| crystal | symmetry | case | theory | remark | result |
|---|---|---|---|---|---|
| non-crystalline In–Ga–Zn oxide with [In]:[Ga]:[Zn] = 2:3:1 | - | O atom (neighbours Zn at 1.96 Å (which has 4 O), Ga at 2.03 Å (5 O), In at 2.11 Å (6 O), In at 2.33 Å (6 O)), quenched sample no. 6, free of defects | LAK ΔSCF on r²SCAN geometries | not checked against measurements; a learned potential made the glass | oxygen 1s core-level binding energy minus its mean value in the film without defects 0.08 eV |
| HfZrO<sub>4</sub> (hafnium zirconate) | Pc | complex formed by Ta incorporated on the Hf sublattice and Al incorporated on the Zr sublattice, polar orthorhombic phase, Hf and Zr in alternate (001) planes, charge -2, atom: O with 1 Al at 1.92 Å, 1 Ta at 1.98 Å and 1 Zr at 2.21 Å, 1.9 Å from the defect | PBEsol ΔSCF on r²SCAN geometries | such values missed their lab check | O 1s core-level shift relative to the same site in the perfect crystal 0.02 eV; O 1s XPS chemical shift vs. the mean of all oxygen sites in the defect-free crystal -0.20 eV |
| m-phase HfO<sub>2</sub>(001) on an amorphous SiO<sub>2</sub> layer | - | O atom (bonded to 1 Si at 1.59 Å and 1 Hf at 1.98 Å with an angle of 144°; 4.5 Å from the defect's centre; 1.3 Å into the amorphous SiO2 from the interface) at an O vacancy (charge 0; 0.6 Å into the amorphous SiO2 from the interface) in a stack | PBEsol ΔSCF on HSE06 geometries | atoms' shifts narrowly missed their lab check; one small model of the interface; includes this model's interface dipole | O 1s binding energy shift with respect to the average peak position within the monoclinic HfO<sub>2</sub> without the defect -0.07 eV; initial-state part of the O 1s XPS chemical shift, measured from the mean line position within the monoclinic HfO<sub>2</sub> with the defect absent -0.90 eV; screening part of the O 1s XPS chemical shift, measured from the mean line position within the monoclinic HfO<sub>2</sub> with the defect absent 0.83 eV |
| non-crystalline In–Ga–Zn oxide with [In]:[Ga]:[Zn] = 1:4:1 | - | O atom (neighbours Ga at 1.86 Å (which has 4 O), In at 2.07 Å (5 O), In at 2.08 Å (6 O); 2.48 Å from the defect) at interstitial H (charge -1; as H on metal; nearest metals In at 1.7 Å, Ga at 2.6 Å, In at 2.7 Å, Ga at 2.8 Å and Zn at 2.8 Å) | HSE06 ΔSCF on r²SCAN geometries | not checked against measurements; a learned potential made the glass; usually not the lowest form at this charge; without the cell's charged background, about 0.2 eV higher per unit of positive charge | oxygen 1s core-level binding energy minus its mean value in the film without defects -0.21 eV |
| amorphous HfO2 on amorphous InGa3Zn2O8 | - | O atom (bonded to 1 Zn at 2.08 Å, 1 Hf at 2.15 Å and 1 In at 2.20 Å; 4.5 Å from the defect's centre; 1.9 Å into the amorphous InGa3Zn2O8 from the interface) at an O vacancy (charge +2; 2.0 Å into the amorphous HfO2 from the interface) in a stack | HSE06 ΔSCF | atoms' shifts narrowly missed their lab check; one small model of the interface | core-level shift (CLS) of O 1s from its mean binding energy inside the pristine (defect-free) amorphous InGa<sub>3</sub>Zn<sub>2</sub>O<sub>8</sub> -0.13 eV |
| β-Ga2O3 | C2/m | In on Ga's site next to Sn on Ga's site, charge +1, on the Ga site with 6 O at 1.94 to 2.07 Å, atom: O with 2 Ga at 1.89 to 2.12 Å, 1 Sn at 2.10 Å and 1 In at 2.19 Å, 2.1 Å from the defect | r²SCAN ΔSCF | such values missed their lab check | O 1s core-level shift relative to the same site in the perfect crystal 0.63 eV; O 1s XPS chemical shift vs. the mean of all oxygen sites in the defect-free crystal 0.74 eV; initial-state component of the oxygen 1s XPS chemical shift, referenced to the same crystallographic site in the defect-free host 0.68 eV; final-state relaxation contribution to the O 1s BE shift from the perfect-lattice value at the same site -0.05 eV |
| non-crystalline In–Ga–Zn oxide with [In]:[Ga]:[Zn] = 3:1:1 | - | O atom (neighbours In at 2.15 Å (which has 5 O), In at 2.17 Å (5 O), In at 2.27 Å (6 O), In at 2.38 Å (6 O); 2.65 Å from the defect) at an O vacancy (charge +2; the missing O was bonded to 4 In; nearest metals In at 2.2 Å, In at 2.4 Å, In at 2.5 Å, In at 2.8 Å and Zn at 3.3 Å) | r²SCAN ΔSCF | not checked against measurements; a learned potential made the glass; includes a lasting rearrangement of the glass; without the cell's charged background, about 0.2 eV higher per unit of positive charge | oxygen 1s core-level binding energy minus its mean value in the film without defects 0.32 eV |
| amorphous SiO2 on amorphous InGaZnO4 (model 2) | - | O atom (bonded to 2 Ga at 1.90 to 1.94 Å, 1 In at 2.17 Å and 1 Zn at 2.28 Å; 2.9 Å from the defect's centre; 1.7 Å into the amorphous InGaZnO4 from the interface) at an O vacancy with added N (charge -1; 2.2 Å into the amorphous InGaZnO4 from the interface) in a stack | r²SCAN ΔSCF on HSE06 geometries | atoms' shifts narrowly missed their lab check; one small model of the interface; includes a wider rearrangement of the stack | core-level shift (CLS) of O 1s from its mean binding energy inside the pristine (defect-free) amorphous InGaZnO<sub>4</sub> -0.20 eV |
| amorphous Al<sub>2</sub>O<sub>3</sub> layer between (001)-oriented TaN electrodes | - | O atom (bonded to 3 Al at 1.74 to 1.90 Å; 3.6 Å into the amorphous Al2O3 from the electrode's outer plane) in a stack | r²SCAN ΔSCF | atoms' shifts narrowly missed their lab check; one small model of the interface; the stack has a lower, rebuilt form; the shift's zero is unsure by a few tenths of an eV | O 1s peak shift toward higher binding energy from the average position in a-Al<sub>2</sub>O<sub>3</sub> at 3 to 5.5 Å from the metal surface -0.38 eV |
| hydroxylated α-Al<sub>2</sub>O<sub>3</sub>(0001) surface with 15.3 bridging OH groups per nm² | - | O atom (in AlHO; bonded to H and Al) of the adsorbed product of the step (O)2AlMe* + H2O → (O)2Al(OH)* + CH4 (earlier: AlMe3 monomer binds at O-H and loses Me as CH4, then the grafted group loses Me as CH4 to another O-H), coverage = 0.73/nm2 | r²SCAN ΔSCF on r²SCAN+rVV10 geometries | its lab check passed, but had no case like this; the product may have lower forms | O 1s CLS relative to the substrate component 1.52 eV; initial-state term of ΔE<sub>B</sub>(O 1s) relative to the substrate line 0.25 eV |
| HfO<sub>2</sub>-covered Si(001) | - | O atom (bonded to 3 Hf at 2.00 to 2.17 Å; 3.5 Å from the defect's centre; 2.9 Å into the amorphous HfO2 from the interface) at an O vacancy with added H (charge +3; 0.5 Å into the amorphous HfO2 from the interface) in a stack | PBEsol ΔSCF on HSE06 geometries | atoms' shifts narrowly missed their lab check; one small model of the interface; includes a wider rearrangement of the stack; atoms move off their sites; the passivant doesn't stay bonded at the defect | O 1s chemical shift relative to the same atom in the absence of the defect 0.90 eV; contribution of initial-state effects to the oxygen 1s XPS shift compared with the same atom without the defect 0.83 eV; ΔE<sub>B</sub>^final(O 1s), screening term only, vs. the same atom without the defect 0.07 eV |
| amorphous InZnO_x (In/Zn = 5/1) | - | hydroxyl's O at interstitial H (charge -1; with two electrons trapped on metals) | r²SCAN ΔSCF | a learned potential made the glass; without the cell's charged background, about 0.2 eV higher per unit of positive charge; most sites may ionize in a larger cell; some sites aren't minima in HSE06; most sites include a lasting rearrangement of the glass; most sites are probably less stable than at charge +1 | average O 1s binding energy shift of 29 sites with respect to the O average in the defect-free film 1.13 eV; XPS binding-energy shift of O 1s from the oxygen average in the defect-free film (lowest value among 29 sites) 0.27 eV; O 1s core-level binding energy shift relative to the O average in the defect-free film (maximum over 29 sites) 2.01 eV; relative O 1s binding energy (O mean in the defect-free film set to zero), mean across the 7 sites with 2 In + 1 Zn coordination 1.11 eV; mean O 1s core-level binding-energy shift over the 12 sites bonded to 3 In (relative to the O mean in the defect-free film) 1.36 eV; relative O 1s binding energy (O mean in the defect-free film set to zero), mean across the 4 sites with 1 In + 1 Zn coordination 0.98 eV |
| A-lanthanum sesquioxide | - | complex formed by Sr incorporated on the La sublattice and F incorporated on the O sublattice, charge 0, on the O site with 6 La at 2.73 Å, atom: O with 3 La at 2.33 to 2.42 Å and 1 Sr at 2.40 Å, 2.4 Å from the defect | HSE06 ΔSCF on r²SCAN geometries | such values missed their lab check | O 1s core-level shift relative to the same site in the perfect crystal -0.15 eV; O 1s XPS chemical shift vs. the mean of all oxygen sites in the defect-free crystal -0.01 eV |
| amorphous Al<sub>2</sub>O<sub>3</sub> capped with amorphous ZrO<sub>2</sub> | - | O atom (bonded to 3 Zr at 2.02 to 2.12 Å; 2.7 Å from the defect's centre; 4.3 Å into the amorphous ZrO2 from the interface) at an O vacancy (charge +1; spin moment 1 μB; 5.6 Å into the amorphous ZrO2 from the interface) in a stack | PBEsol ΔSCF on HSE06 geometries | atoms' shifts narrowly missed their lab check; one small model of the interface; the mean of any spin-split line; includes a wider rearrangement of the stack | core-level shift (CLS) of O 1s from its mean binding energy inside the pristine (defect-free) amorphous ZrO<sub>2</sub> -0.15 eV |
| amorphous InZnO_x (In/Zn = 1/2) | - | O atom (neighbours Zn at 1.96 Å (which has 4 O), Zn at 2.09 Å (4 O), Zn at 2.10 Å (4 O), In at 2.21 Å (5 O); 3.03 Å from the defect) at an O vacancy (charge +2; the missing O was bonded to 4 Zn; nearest metals Zn at 2.0 Å, Zn at 2.4 Å, Zn at 2.8 Å, Zn at 2.8 Å and Zn at 3.1 Å) | LAK ΔSCF on r²SCAN geometries | not checked against measurements; a learned potential made the glass; includes a lasting rearrangement of the glass; without the cell's charged background, about 0.2 eV higher per unit of positive charge | oxygen 1s core-level binding energy minus its mean value in the film without defects 0.32 eV |
| single-layer WSe<sub>2</sub> with an amorphous HfO<sub>2</sub> overlayer | - | O atom (bonded to 3 Hf at 2.03 to 2.18 Å; 2.7 Å from the defect's centre; 6.3 Å into the amorphous HfO2 from the other interface) at interstitial H (charge -1; 6.6 Å into the amorphous HfO2 from the interface) in a stack | r²SCAN ΔSCF on HSE06+D3(BJ) geometries | atoms' shifts narrowly missed their lab check; one small model of the interface; includes a wider rearrangement of the stack | O 1s chemical shift relative to the same atom in the absence of the defect -0.10 eV |
| zircon-type ZrSiO<sub>4</sub> | - | complex formed by a vacant Zr site and P incorporated on the Si sublattice, charge -3, atom: O with 1 P at 1.50 Å and 1 Zr at 2.10 Å, 1.5 Å from the defect | r²SCAN ΔSCF | such values missed their lab check | O 1s core-level binding energy shift from the defect-free crystal -0.51 eV; initial-state component of the oxygen 1s XPS chemical shift, referenced to the defect-free host -0.84 eV; final-state relaxation contribution to the O 1s BE shift from the perfect-lattice value 0.33 eV |
| non-crystalline In–Ga–Zn oxide with [In]:[Ga]:[Zn] = 2:1:2 | - | O atom (of a hydroxyl; neighbours Ga at 1.99 Å (which has 4 O), In at 2.25 Å (5 O), In at 2.30 Å (6 O); H at 1.025 Å; 1.02 Å from the defect) at interstitial H (charge -1; as a hydroxyl; nearest metals In at 2.6 Å, In at 2.7 Å, Ga at 2.7 Å, In at 2.8 Å and In at 3.0 Å) | HSE06 ΔSCF on r²SCAN geometries | a learned potential made the glass; it may ionize in a larger cell; metals trap two of the electrons, and in HSE06 such forms are almost never as stable as charge +1; includes a lasting rearrangement of the glass; without the cell's charged background, about 0.2 eV higher per unit of positive charge | oxygen 1s core-level binding energy minus its mean value in the film without defects 1.24 eV |
| a-HfO<sub>2</sub>/a-SiO<sub>2</sub> between TiN(001) electrodes with 1.7 extra O atoms per nm² | - | O atom (bonded to 2 Hf at 2.05 to 2.14 Å and 1 Ti at 2.06 Å; 2.8 Å from the defect's centre; 2.1 Å into the amorphous HfO2 from the electrode's outer plane) at an N vacancy (in the electrode's outer plane against the amorphous HfO2) in a stack | LAK ΔSCF on r²SCAN geometries | atoms' shifts narrowly missed their lab check; one small model of the interface; the stack has a lower, rebuilt form | O 1s chemical shift relative to the same atom in the absence of the defect 0.11 eV |
| amorphous GaZnO_x (Ga/Zn = 1/5) | - | O atom (of a hydroxyl; neighbours Zn at 2.01 Å (which has 4 O), Zn at 2.01 Å (4 O), Zn at 2.04 Å (4 O); H at 0.977 Å; 0.98 Å from the defect) at interstitial H (charge +1; as a hydroxyl; nearest metals Zn at 2.4 Å, Zn at 2.5 Å, Zn at 2.6 Å, Zn at 2.6 Å and Ga at 2.8 Å) | LAK ΔSCF on r²SCAN geometries | a learned potential made the glass; without the cell's charged background, about 0.2 eV higher per unit of positive charge | oxygen 1s core-level binding energy minus its mean value in the film without defects 1.67 eV |
| amorphous GaZnO_x (Ga/Zn = 1/1) | - | O atom (of a hydroxyl; neighbours Ga at 1.86 Å (which has 4 O), Zn at 2.16 Å (4 O), Zn at 2.20 Å (4 O); H at 1.046 Å; 1.05 Å from the defect) at interstitial H (charge -1; as a hydroxyl; nearest metals Ga at 2.3 Å, Zn at 2.4 Å, Zn at 2.6 Å, Zn at 2.7 Å and Zn at 2.9 Å) | r²SCAN ΔSCF | a learned potential made the glass; metals trap two of the electrons; without the cell's charged background, about 0.2 eV higher per unit of positive charge | oxygen 1s core-level binding energy minus its mean value in the film without defects 1.06 eV |
| amorphous InZnO_x (In/Zn = 1/1) | - | random atom, defect-free | r²SCAN ΔSCF | not checked against measurements; a learned potential made the glass | relative O 1s binding energy (O mean in the defect-free film set to zero), mean across the 13 sites with 3 In + 1 Zn coordination -0.05 eV; mean O 1s core-level binding-energy shift over the 6 sites bonded to 4 In (relative to the O mean in the defect-free film) -0.11 eV; relative O 1s binding energy (O mean in the defect-free film set to zero), mean across the 8 sites with 1 In + 3 Zn coordination -0.02 eV; average Zn 2p binding energy shift of 14 sites with respect to the Zn average in the defect-free film 0.04 eV; XPS binding-energy shift of Zn 2p from the zinc average in the defect-free film (lowest value among 14 sites) -0.31 eV; Zn 2p core-level binding energy shift relative to the Zn average in the defect-free film (maximum over 14 sites) 0.42 eV |
| GaN(1-100)–SiO<sub>2</sub> interface structure | - | O atom (bonded to 2 Si at 1.66 to 1.85 Å and 1 Ga at 1.93 Å; 4.0 Å from the defect's centre; 0.5 Å into the amorphous SiO2 from the interface) at an O vacancy (charge +2; 1.4 Å into the amorphous SiO2 from the interface) in a stack | HSE06 ΔSCF | atoms' shifts narrowly missed their lab check; one small model of the interface; not converged with the cell's size | core-level shift (CLS) of O 1s from its mean binding energy inside the pristine (defect-free) amorphous SiO<sub>2</sub> 1.18 eV |
| Si(110)/SiO<sub>2</sub>/HfO<sub>2</sub> stack | - | O atom (bonded to 2 Si at 1.63 to 1.64 Å with an angle of 136°; 5.8 Å from the defect's centre; 1.5 Å into the amorphous SiO2 from the SiO2/HfO2 interface nearest the channel's lower face) at interstitial H (charge +1; 0.2 Å into the amorphous SiO2 from the SiO2/HfO2 interface nearest the channel's lower face) in a stack | HSE06 ΔSCF | atoms' shifts narrowly missed their lab check; one small model of the interface | O 1s chemical shift relative to the same atom in the absence of the defect 0.11 eV |